When one impact of a neutral 15 eV He atom on W(100) without adsorbates (θ = 0° from the surface normal, impact parameter b = 0.93 Å (W, top layer) and 1.44 Å (W, depth 1.5 Å), T_slab = 0 K, depth = 0 at the topmost host atom, negative above) is calculated with r2SCAN molecular dynamics (remark: one trajectory, not a mean), the total kinetic energy of the slab atoms after 101.9 fs is 0.64 eV.

When a neutral F atom interacting with a neutral Xe atom in vacuum (lowest electronic state found, relative to the separated-atom limit) is calculated with scalar-relativistic Hartree-Fock (remark: not checked against measurements), the energy relative to the separated atoms at R = 1.8 Å is 2.905 eV, the energy relative to the separated atoms at R = 2 Å is 1.752 eV and the energy relative to the separated atoms at R = 2.2 Å is 1.080 eV.

We ran DLPNO-CCSD(T)/CBS//B3LYP-D4 plus ωB97M-V/SMD solvation on the cleavage of the Ga–P bond by aqueous OH⁻ in the Ga(OH)2(H2O)-PH2 cluster model of GaP (1 further explicit water, etchant at 1 mol/L, hydrolysis) (remark: this method missed its lab check; the metal has fewer neighbors than in many solids, so may react far more easily than its film; the metal may hold too few waters; with so few waters the separated reactants lie too high, so the etchant seems too reactive; ωB97M-V's barriers on metals are below measured ones) and found that its ΔG‡ at 25 °C (maximum rise in G from the reactants or any prior minimum) is 105.3 kJ mol⁻¹ and its log10 of the Eyring rate constant per bond (s⁻¹) at 25 °C and 1 M etchant is -5.7.

We ran r2SCAN with HSE06 band edges on substitutional Er on the In site in GaInZnO4 (space group R3m) (under the most favourable growth conditions for the dopant, Δμ_Er = -5.07 eV and Δμ_In = -0.02 eV relative to the elemental phases) (remark: the guest's 4f shell is frozen; not checked against measurements) and found that its formation energy in the 0 charge state with the Fermi level at the valence band maximum is 0.46 eV and its formation energy (EF = Eg/2) is 0.46 eV.

When O at the (10-11)[1-210] symmetric tilt grain boundary in hcp Ru (interstitial segregant, 1.52 atoms/nm² of boundary) is calculated with LAK + Landauer transport (remark: the same calculation in r2SCAN missed its lab check on pure metals' clean boundaries; may not be converged), the change in specific resistance relative to the clean grain boundary is 0.146 fΩ m², the area-specific resistance is 0.434 fΩ m², the 1 − T̄ (T̄ = mean electron transmission probability) is 41.4 % and the areal Landauer conductance is 0.9543 ×10¹⁵ S/m².

When interstitial hydrogen near the interface between amorphous HfO2 and the underlying amorphous InGa3Zn2O8 (within amorphous InGa3Zn2O8, 0.9 Å off interface 1, attached to 1 O in charge state q = +1, to 1 O in charge state q = -1) is calculated with HSE (remark: one site in one model; one charge is only metastable; includes a wider rearrangement of the stack; the H stays a proton, with its electrons on the stack's own atoms; this method missed its lab check; includes rebonding), the mass-weighted displacement ΔQ between charge states +1 and -1 is 17.8 amu^½ Å.

When gaseous PH2(NMe2) (name: (dimethylamino)phosphine) is calculated with binary-encounter-Bethe (BEB) theory on Hartree-Fock orbitals with an ωB97M-V threshold (remark: not checked against measurements), the electron-impact total ionization cross section (TICS) at 10 eV is 0.259 Å², the electron-impact total ionization cross section (TICS) at 12 eV is 0.915 Å², the electron-impact total ionization cross section (TICS) at 15 eV is 1.98 Å², the electron-impact total ionization cross section (TICS) at 20 eV is 4.51 Å², the electron-impact total ionization cross section (TICS) at 30 eV is 8.31 Å² and the electron-impact total ionization cross section (TICS) at 50 eV is 11.4 Å².

We ran RPBE//rev-vdW-DF2 on the surface dissociation step CHCHCH* + * → CHCHC* + H* on N/Ti-terminated TiN(100) and found that its activation barrier relative to the adsorbed reactant is 1.49 eV.

We ran LAK on r2SCAN geometries on an O vacancy (charge +1; the missing O was bonded to 1 In, 1 Ga and 1 Zn; nearest metals Ga at 1.6 Å, In at 2.0 Å, Zn at 2.4 Å, Zn at 3.2 Å and Zn at 3.3 Å) in In-Ga-Zn oxide (amorphous, 1:1:2 metal atomic ratio) (remark: not checked against measurements; a learned potential made the glass; this form is never the stable one in HSE06) and found that its second-moment width √M2 of the full In, Ga and H ESR hyperfine envelope is 97.1 mT, its rms EPR linewidth ΔB_rms (whole pattern, In, Ga and H hyperfine structure, top-contributing nucleus left out) is 59.2 mT and its normalized participation ratio of the spin density (~160-atom cell) is 0.043.

When a N–H defect pair (N_O–H_i) in wurtzite zinc(II) oxide (space group P63mc) (charge +1, spin 1/2, about Cs symmetry, nucleus: N with 1 H at 1.03 Å and 3 Zn at 1.98 to 2.30 Å, part of the defect and with the most spin) is calculated with PBEsol on HSE06 geometries, the ¹⁴N Fermi contact hyperfine constant is 13.9 MHz, the ¹⁴N dipolar HFCC A_dip (A∥ = A_iso + 2A_dip) is 21.5 MHz and the integrated spin magnetization in the atom's Voronoi volume is 0.433 electrons.

We ran GGA-PBEsol on lutetium-doped zinc blende Al0.67Sc0.33N, 2.08 at.% on the cation sublattice (zero stress, one Al31Sc16LuN48 special quasirandom structure (SQS)) (remark: not checked against measurements) and found that its a is 4.547 angstrom.

We ran optB88-vdW//rev-vdW-DF2 on the NO adlayer on the Si-terminated Mo3Si(110) surface (in-plane cell area 1.35 nm²) (remark: not checked against measurements; at best metastable in rev-vdW-DF2; a forced packing, past saturation; lies above a mixture of thinner and denser layers in rev-vdW-DF2; a structure isn't fully relaxed) and found that its mean adsorption energy (per adsorbate, negative for favorable adsorption) at a surface density of 14.8 nm⁻² is -1.51 eV.

We ran ωB97M-V//PBE0-D3(BJ) on gaseous RhCp(CO)(CNMe) (CNMe: methyl isocyanide) and found that its spin multiplicity of the ground state is 1.

We ran ωB97M-V//ωB97X-D3(BJ) on gaseous V(SiH3)2 (name: bis(silyl)vanadium) (remark: not checked against measurements) and found that its adiabatic ionisation potential (AIP) for forming the rearranged cation is 5.89 eV.

We ran r2SCAN ΔSCF on a hydroxyl's O at interstitial H (charge -1; with two electrons trapped on metals) in In-Ga-Zn oxide (amorphous, 1:2:1 metal atomic ratio) (remark: a learned potential made the glass; some sites may ionize in a larger cell; most sites include a lasting rearrangement of the glass; most sites are probably less stable than at charge +1) and found that its intersite spread in the chemical shift of the O 1s photoelectron binding energy (1σ, 16 sites) is 0.56 eV.

We ran rev-vdW-DF2 with HSE06 band edges on vanadium incorporated on the Ga sublattice in 3C-gallium(III) phosphide (using elemental reference phases for the atomic chemical potentials) (remark: not checked against measurements) and found that its formation energy (EF = Eg/2) is 1.08 eV and its equilibrium charge state for a mid-gap Fermi level is 0.00 e.

We ran r2SCAN+rVV10 on the reaction Si-Si + NH3 → Si-NH2 + H-Si of one molecule with one Si-Si bond in hydrogenated amorphous silicon carbide (SiC:H) with 42% H (modelled as Si40C44H60) (at one 2.39 Å bond picked for a low transition state, with the attacked Si bonded to 2 C and 2 Si, and the leaving Si to 1 H, 2 C and 1 Si at angles of 98°, 116° and 116° to the bond, before the molecule comes) (remark: the glass is a bond-switching model) and found that its net atomic charge on the attacked Si (Bader) is 1.65 e and its Bader charge of the leaving silicon is 2.00 e.

When the band of the bend of OH bonded to Si (mixed with the Si-O stretch of OH bonded to Si; motion of the slab's own bonds; the higher in wavenumber of 2 such; one mode per cell) at the reacting site before the step O-H* + SiCl4 → O-SiCl3* + HCl on SiO2 (amorphous, surface OH: 4.1 nm⁻²) (in-plane cell area of 1.5 nm²) is calculated with r2SCAN+rVV10 (remark: such values missed their lab check in r2SCAN+rVV10; one small patch, and a learned potential made the glass; less sure, as it couples to atoms that were held), the ω_harm is 868 1/cm.

When F incorporated on the O sublattice (F_O) in hafnium dioxide (space group Pca21) (charge 0, spin 1/2, on the O site with 3 Hf at a mean 2.10 Å, about C1 symmetry, nucleus: Hf with 7 O at 2.03 to 2.27 Å, 5.77 Å from the atom with the most spin) is calculated with PBEsol on HSE06 geometries (remark: hardly checked against measurements for such a metal; this charge is never the stable one; the electron may be partly the host's own; the orbital term is left out, and may be large; the isotropic part lacks core polarization), the isotropic component of the ¹⁷⁷Hf hyperfine tensor is 14.8 MHz and the ¹⁷⁷Hf anisotropic hyperfine parameter b (A∥ = a + 2b) is 0.38 MHz.

We ran HSE06-D3//r2SCAN+rVV10 on B2H6 adsorbed on bare bixbyite Y2O3(111) (coverage 0.52 per nm², intact) (remark: not checked against measurements; at best metastable, as a reacted form is lower in r2SCAN+rVV10) and found that its adsorption energy E_ads (negative = exothermic) is -0.71 eV.

We ran r2SCAN+rVV10 on a single cobalt adatom at the B-type step edge, with its triangular microfacet, on aluminum (111) (remark: the adatom is metastable, as it's lower once it enters or rearranges the surface) and found that its first-neighbour Al distance at the step foot is 2.20 angstrom and its magnitude of the Hirshfeld spin moment at the step's foot is 0.00 Bohr magnetons.

We ran HISS on V_O near the a-Al2O3/a-InGa3Zn2O8 interface (site in the amorphous InGa3Zn2O8 film, 4.0 Å off interface 1, bonds to 2 gallium and 1 indium) (remark: one site in one model; the glass itself may hold the carrier; a nearby site is lower; a lower state of another sort isn't counted; not converged with the cell's size; a lower structure may be missing; the same calculation in HSE06 missed its lab check) and found that its ε(+2/0) − E_VBM, a-InGa3Zn2O8 is 3.08 eV.

We ran RPBE//rev-vdW-DF2 on the reaction CH3CH* → CH3* + CH* on Si-terminated TiSi(210) (axes b < c < a) and found that its activation barrier relative to the adsorbed reactant is 1.65 eV.

When tricarbonyl(trimethylenemethane)ruthenium adsorbed on a full inhibitor layer of acetylacetone (enol) (bound by Hacac + OH* → C5H7O2* + H2O; 2.0 per nm²) on amorphous TiO2 with 4.1 OH per 100 Å² of surface (surface cell area 1.46 nm², p = 10 Pa) is calculated with transition-state theory on r2SCAN+rVV10 (remark: not checked against measurements; one patch of a glass that a learned potential made; with estimated vibrations), the log10 θeq of the intact molecule at 250 °C, neglecting reactions is -6.4.

We ran transition-state theory on r2SCAN+rVV10 (no better than guessing on published processes) on the initial uptake of bis(ethylbenzene)molybdenum after the inhibitor butanethiol (100 Pa; a full layer wherever it stays) on bare TiN(100) vs. a-SiO2, σ(OH) = 4.1 nm⁻² (precursor partial pressure 10 Pa) (remark: this method missed its lab check on sticking probabilities; first steps on ideal surfaces, not a film's selectivity; one patch of a glass that a learned potential made; the limits are for a further step that takes 1 s or no time; the slab has a lower form; this approach missed its lab check on selectivity; uptake on SiO2 is rough; uptake on TiN(100) is rough) and found that its lower limit of lg(r_TiN(100)/r_SiO2) at 150 °C is -46.6, its lower limit of lg(r_TiN(100)/r_SiO2) at 250 °C is -37.7, its lower limit of lg(r_TiN(100)/r_SiO2) at 350 °C is -31.6, its upper limit of lg(R_TiN(100)/R_SiO2) at T = 150 °C is -45.1, its upper limit of lg(R_TiN(100)/R_SiO2) at T = 250 °C is -33.9 and its upper limit of lg(R_TiN(100)/R_SiO2) at T = 350 °C is -26.2.

We ran r2SCAN + Landauer transport on fluorine at a Σ19 [1-10](116) symmetrical tilt grain boundary in body-centered cubic molybdenum (interstitial segregant, 1.63 atoms/nm² of boundary) (remark: this method missed its lab check on pure metals' clean boundaries; may not be converged) and found that its change in specific resistance relative to the clean grain boundary is 0.119 fΩ m², its area-specific resistance is 0.970 fΩ m², its 1 − T̄ (T̄ = mean electron transmission probability) is 54.5 % and its areal Landauer conductance is 0.5617 ×10¹⁵ S/m².

When an O atom (bonded to 4 In; 3.50 Å from the defect) at interstitial H (charge -1; as a hydroxyl; nearest metals Zn at 2.4 Å, In at 2.7 Å, In at 2.8 Å, Ga at 2.9 Å and In at 3.1 Å) in amorphous In-Ga-Zn oxide (In:Ga:Zn = 2:2:1) is calculated with LAK on r2SCAN geometries (remark: such values missed their lab check; a learned potential made the glass; metals trap two of the electrons, and in HSE06 such forms are almost never as stable as charge +1), the ¹⁷O NMR quadrupolar coupling parameter C_Q is -1.59 MHz.

We ran r2SCAN + spin-orbit coupling + Boltzmann transport with a constant mean free path on orthorhombic PtSi (space group Pnma) (r2SCAN structure, axes b < a < c) (remark: the same calculation in r2SCAN missed its lab check; the lattice has imaginary phonons at 295 K in one or more functionals; the mean Hall coefficient's sign depends on the scattering that is assumed) and found that its ordinary Hall effect (OHE) coefficient in a weak a-axis magnetic field at 295 K (negative for electrons) is 1.72 ×10⁻¹⁰ m³/C, its ordinary Hall effect (OHE) coefficient in a weak b-axis magnetic field at 295 K (negative for electrons) is -4.36 ×10⁻¹⁰ m³/C, its ordinary Hall resistivity per unit field ρH/B at 295 K for weak B along c (negative for electron-like conduction) is 0.860 ×10⁻¹⁰ m³/C and its orientationally averaged weak-field ordinary Hall coefficient at 295 K is -0.593 ×10⁻¹⁰ m³/C.

When the gas-phase ion-pair formation e⁻ + MnMe(CO)3 → Mn(CO)3⁺ + CH3⁻ + e⁻ is calculated with PBE0-D3(BJ)//ωB97X-D3(BJ) (remark: not checked against measurements; a ground state's spin is unsure), the thermodynamic energy threshold E_thr at 0 K is 8.61 eV.

We ran r2SCAN+rVV10 on La:Hf0.5Zr0.5O2 in the antipolar Pbca phase, 12.5 cation% La, with compensating V_O on 3.12% of O sites (zero stress, one Hf14Zr14La4O62 special quasirandom structure (SQS)) and found that its volume per cation site is 34.66 Å^3.

We ran HSE on C on N's site next to a vacancy of N in beta-Si3N4 (space group P63/m) (charge +1, spin 1/2, on the N site with 3 Si at a mean 1.74 Å and the N site with 3 Si at a mean 1.74 Å, about C1 symmetry, nucleus: N with 3 Si at 1.73 to 1.75 Å, 3.09 Å from the atom with the most spin) (remark: this charge is never the stable one) and found that its integrated p spin density inside the atomic PAW sphere is 0.016 electrons.

We ran rev-vdW-DF2//r2SCAN+rVV10 on the reaction H2O(g) → OH* + H* (dissociative adsorption) at two bonded surface atoms (bare Ge and bare Ge) on H-terminated Ge(110) except at the reaction site (A = 1.36 nm² per surface cell) (remark: r2SCAN+rVV10 missed its lab check on barriers) and found that its transition-state energy relative to the adsorbed state is 1.18 eV, its TS energy vs. separated reactants is 0.59 eV and its reverse activation energy is 1.63 eV.